DFT results

When the etch step HCl(g) → Cl (on 1 Ga) + H (on 1 As) (HCl splitting its H-Cl bond, starting over Ga and As) on pristine In0.5Ga0.5As(110) (1.46 nm² cell) is calculated with r²SCAN+rVV10 (remark: its k-points omit Γ, so the gap may be too wide; the alloy is an ordered stand-in), the theoretical Eg of the thin slab before reaction, surface states included is 1.64 eV and the theoretical bandgap of the thin slab with surface states in the adsorbed-product configuration is 1.61 eV. We ran HSE06 on r²SCAN+rVV10 geometries on a free-standing (100) slab of antipolar orthorhombic (Pbca) ZrO2 with 6 cation layers (indexed on a 10.1 × 5.3 × 5.1 Å cell, with 1 × (O replaced by NH) on each face per 27 Å² cell) (remark: not checked against measurements; sensitive to the arrangement of H; the k-mesh can miss a band edge) and found that its ionisation potential averaged over the two faces is 6.25 eV, its E_vac − E_CBM averaged over both faces is 2.46 eV and its theoretical VBM–CBM gap (counting any surface states) is 3.78 eV. When the decomposition of surface-bound COOH to surface-bound CO2 and hydrogen adatom on W(110) is calculated with rev-vdW-DF2, the length of the breaking O-H bond in the transition state is 1.29 Å, the ν‡ (magnitude of the imaginary frequency, fixed slab) is 1490 cm-1, the net charge on the adsorbate at the saddle point (Bader partitioning) is -1.40 e and the ZPE correction to the forward barrier is -0.21 eV. When the reaction O-[C4H12NSi]* + HfCpCl3 → O-Hf(C5H5)Cl2* + [C4H12NSi]Cl (HfCpCl3 = trichloro(cyclopentadienyl)hafnium) at a full inhibitor layer of bis(dimethylamino)dimethylsilane (bound by SiMe2(NMe2)2 + H* → SiC4H12N* + C2H7N; 1.7 per nm²) on amorphous HfO2 film surface with an areal OH density of 6.7/nm² (1.19 nm² cell) is calculated with HSE06-D3(BJ)//r²SCAN+rVV10 (remark: not checked against measurements; an unconfirmed saddle; one patch of a glass that a learned potential made), the transition-state energy relative to the separated reactants is 1.38 eV and the activation barrier relative to the adsorbed state is 2.13 eV. When an N atom (bonded to 2 C and Si, and to Ti of the surface) of intact adsorbed trimethyl(pyrrolidino)silane on clean TiN(100) surface (coverage 0.86 per nm²) is calculated with PBEsol ΔSCF on r²SCAN+rVV10 geometries (remark: not checked against measurements; the hole is probably overscreened in this small cell), the core-level N 1s binding-energy shift (relative to N bonded to 2 C and Si in gaseous SiMe3(NC4H8), after adding the adsorbate-free surface's work function) is -0.35 eV. We ran harmonic transition-state theory on RPBE//rev-vdW-DF2 on the dissociation of MoO(OH)* into MoO* and OH* on Mo/N-terminated β-Mo2N(001) and found that its base-10 logarithm of the forward reaction rate constant in s⁻¹ at 200 °C is -2.5, its base-10 logarithm of the forward reaction rate constant in s⁻¹ at 300 °C is 0.2, its base-10 logarithm of the forward reaction rate constant in s⁻¹ at 400 °C is 2.1 and its log10(k_rev/s⁻¹) at 300 °C, per site at unit coverages is 12.2. When the reaction CHCC(C)CC* → CCCC* + CHC* on Ru(10-11) is calculated with optB88-vdW//rev-vdW-DF2 (remark: not checked against measurements), the energy change of the surface reaction, each species adsorbed on its own is -0.25 eV. When randomly located titanium vacancy defects (V_Ti) in titanium disilicide (TiSi2) (space group Cmcm, orthorhombic) (12.1 per 100 lattice sites, or 36% of the Ti sites) is calculated with r²SCAN on PBEsol geometries (remark: a cell changed shape, which a film might not allow), the density of states at the Fermi level is 0.36 states/(eV atom). When an O atom (bonded to 1 In, 1 Ga and 2 Zn; 2.50 Å from the defect) at an O vacancy holding one H (charge -1; as H on metal; the missing O was bonded to 2 Ga and 1 Zn; nearest metals Zn at 1.4 Å, Ga at 1.4 Å, Ga at 2.0 Å, Zn at 3.4 Å and Zn at 3.7 Å) in amorphous InGaZnO4 (cooled at 3 K/ps) is calculated with HSE06 on r²SCAN geometries (remark: such values missed their lab check; a learned potential made the glass; it may ionize in a larger cell; metals trap two of the electrons, and in HSE06 such forms are almost never as stable as charge +1), the C_Q (e²qQ/h) of ¹⁷O is 2.07 MHz. We ran HISS on O interstitial near the amorphous Al2O3/amorphous InGaZnO4 interface (2.3 Å into the amorphous InGaZnO4 from interface 1, bonded to 2 O at charge +2, bonded to 2 Ga + 1 Zn at charge -2) (remark: one site in one model; a metastable level in HSE06; includes a wider rearrangement of the stack; the same calculation in HSE06 missed its lab check) and found that its Fermi level above the amorphous InGaZnO4 VBM at which charge states +2 and +1 have equal formation energy is 1.43 eV. When rhombohedral trinickel diselenide (r2SCAN structure) is calculated with HSE06 + Boltzmann transport with a constant mean free path (remark: the same calculation in r2SCAN missed its lab check), the ordinary RH (B ∥ a, B → 0, 295 K) is -1.46 ×10⁻¹⁰ m³/C, the RH (ordinary, B → 0, B ∥ c, T = 295 K, negative if electron-like) is -1.65 ×10⁻¹⁰ m³/C and the orientation-averaged normal Hall coefficient at 295 K (low field, negative for n-type conduction) is -1.52 ×10⁻¹⁰ m³/C. When CH3NCH2 adsorbed on Cu(111) is calculated with optB88-vdW//rev-vdW-DF2 (remark: the same calculation in rev-vdW-DF2 missed its lab check on binding energies), the harmonic free energy of adsorption at 10 Pa and 200 °C is 0.40 eV, the harmonic free energy of adsorption at 10 Pa and 300 °C is 0.64 eV and the harmonic free energy of adsorption at 10 Pa and 400 °C is 0.88 eV. We ran optB88-vdW//r²SCAN+rVV10 on dicarbonyl(methylcyclopentadienyl)(nitrosyl)molybdenum adsorbed on Si(100)-(2×1):H with one H per dimer atom (1.18 nm² cell) (remark: not checked against measurements) and found that its molecular E_ads, negative for exothermic adsorption is -0.73 eV. We ran r²SCAN+rVV10 on r²SCAN geometries on the recoil ejection of H from the surface of α-cristobalite SiO2(101) with 4.9 single silanols per nm² (kick along the outward normal to the H atom, which has 1 H-O bond to the surface and is outermost, 1.63 nm² cell at 0 K) (remark: not checked against measurements) and found that its energy to remove a neutral H atom to infinity without relaxation is 5.59 eV. We ran ωB97M-V/C-PCM//B3LYP-D4 on the aqueous cleavage of the Si-H bond of Si(OH)F2-H by HF (3 further explicit waters, etchant at 1 mol/L, associative path) (remark: this method missed its lab check) and found that its relative Gibbs energy of the pre-reactive complex (25 °C, separated reactants as zero) is 19.5 kJ mol⁻¹, its free energy of TS1 (Si–F formation with H transfer) relative to the isolated reactants at 25 °C is 36.3 kJ mol⁻¹, its free energy of the adduct intermediate relative to the isolated reactants at 25 °C is 25.4 kJ mol⁻¹, its free energy of the second transition state (Si–H bond breaking with 2 hydrogen transfers) with respect to the isolated reactants at 25 °C is 68.3 kJ mol⁻¹ and its ΔG(separated reactants → product complex) at 25 °C is -59.4 kJ mol⁻¹. We ran r²SCAN+rVV10 on B2H6 adsorbed on β-Si3N4(0001) with 6.0 NH2 and 6.0 NH per nm² (coverage 0.67 per nm², intact) and found that its shortest nonbonded B···N distance between adsorbate B and surface N is 3.16 Å and its largest change in B-H bond length on adsorption is 0.004 Å.